Task: estimate the hybrid DFT (HSE06) result for a neutral Sr-on-Ba antisite in Ba2SrNBi in P4/mmm (30-atom cell).
Answer: computed gap between filled and empty levels 0.280 eV

Task: estimate the hybrid DFT (HSE06) result for Re substituting for Sb (next to 6 Se) in Sb2Se2Te in R3m (1 in 14).
Answer: computed gap between filled and empty levels 0.127 eV, net spin moment of the cell 2 μB and largest spin moment on one atom 1.618 μB

Q: What does hybrid DFT (HSE06) give for a chromium-on-titanium substitution (site 1 of 2) in 6H-BaTiO3 (1 in 6)?
A: The computed gap between filled and empty levels is 1.618 eV, the net spin moment of the cell is 2 μB and the largest spin moment on one atom is 2.034 μB.

Task: estimate the DFT-PBEsol result for an aluminum-on-gallium substitution (site 6 of 6) in Ga6NP2As3 in No. 6 (1 in 12).
Answer: computed gap between filled and empty levels 0.000 eV

Task: estimate the hybrid DFT (HSE06) result for a copper-on-silver substitution in Cs-Au-Ag compound Cs4Au3Ag in No. 25 (1 in 4).
Answer: computed gap between filled and empty levels 0.000 eV

Task: estimate the mBEEF result for As substituting for Si (site 4 of 7) in SnSi7 in Pmm2 (1 in 28).
Answer: computed gap between filled and empty levels 0.000 eV

Task: estimate the revTPSS result for a neutral Si vacancy (site 3 of 9) in Ge7Si9 in Cm (48-atom cell).
Answer: computed gap between filled and empty levels 0.000 eV

Q: What does DFT-PBEsol give for a neutral zinc monovacancy (site 3 of 7) in Zn7S2Te5 in No. 160 (42-atom cell)?
A: The computed gap between filled and empty levels is 0.000 eV.

Task: estimate the DFT (LDA) result for an iron-on-antimony substitution (site 2 of 2) in GeSb2Te4 in No. 160 (1 in 8) (remark: doubtful: the moment doesn't fit the electron count, so bands are partly filled on this k-mesh).
Answer: computed gap between filled and empty levels 0.000 eV

Task: estimate the hybrid DFT (HSE06) result for a platinum-on-tin substitution in Sn6SiO8 in No. 119 (1 in 12).
Answer: computed gap between filled and empty levels 0.775 eV

Q: What does r2SCAN+D3(BJ) give for a neutral tungsten monovacancy (next to 6 S) in WSTe in No. 187 (24-atom cell) (remark: doubtful: the moment doesn't fit the electron count, so bands are partly filled on this k-mesh)?
A: The computed gap between filled and empty levels is 0.000 eV.

Q: What does TM give for a silver-on-mercury substitution (next to 4 Te) in Hg4STe3 in No. 115 (1 in 16)?
A: The computed gap between filled and empty levels is 0.000 eV.

Task: estimate the DFT (r2SCAN) result for a neutral tellurium antisite on the bismuth site (6-fold site) in Bi2Te2S in No. 2 (30-atom cell) (remark: doubtful: the moment doesn't fit the electron count, so bands are partly filled on this k-mesh).
Answer: computed gap between filled and empty levels 0.000 eV

Q: What does r2SCAN+rVV10 give for a tellurium-on-phosphorus substitution (site 1 of 3) in Ga4Al3P3Sb4 in No. 8 (1 in 9)?
A: The computed gap between filled and empty levels is 0.000 eV.

Task: estimate the rMS-RPBEl result for Sb substituting for Pb in PbSe2 in I4/mcm (1 in 8).
Answer: computed gap between filled and empty levels 0.000 eV

Q: What does hybrid DFT (HSE06) give for Sc substituting for Ca (8-fold site) in Ca3C3Cl2 in Cmcm (1 in 12)?
A: The computed gap between filled and empty levels is 0.976 eV, the net spin moment of the cell is 1 μB and the largest spin moment on one atom is 0.337 μB.

Q: What does PBEsol+D3(BJ) give for a neutral arsenic monovacancy in CuIn2AsTe2 in No. 119 (30-atom cell)?
A: The computed gap between filled and empty levels is 0.000 eV.

Task: estimate the DFT-PBEsol result for a tellurium-on-magnesium substitution in layered hexagonal MgMoN2 (1 in 8).
Answer: computed gap between filled and empty levels 0.000 eV

Task: estimate the PBEsol+D3 result for Zn substituting for Hg in β-HgS in F-43m (6.25% Zn).
Answer: computed gap between filled and empty levels 0.000 eV

Q: What does DFT-PBEsol give for a neutral indium monovacancy (site 3 of 6) in In6N5As in No. 156 (36-atom cell) (remark: doubtful: the moment doesn't fit the electron count, so bands are partly filled on this k-mesh)?
A: The computed gap between filled and empty levels is 0.000 eV.

Q: What does DFT (LDA) give for a germanium-on-antimony substitution (site 1 of 3) in Ga7P2As2Sb3 in No. 8 (1 in 9)?
A: The computed gap between filled and empty levels is 0.000 eV.

Task: estimate the DD-RSH-CAM result for a hafnium-on-tantalum substitution in wolframite-type ScTaO4 in No. 13 (1 in 4) (remark: doubtful: the k-mesh, or the interpolation on it, may be too coarse).
Answer: computed gap between filled and empty levels 1.029 eV

Task: estimate the rVV10 result for Ni substituting for Ge in hexagonal GeSb4Te7 in P-3m1 (1 in 4).
Answer: computed gap between filled and empty levels 0.023 eV

Task: estimate the hybrid DFT (HSE06) result for a neutral silver antisite on the selenium site in Ba2Ag2SeTeF2 in No. 99 (32-atom cell).
Answer: computed gap between filled and empty levels 0.000 eV and largest spin moment on one atom 0.061 μB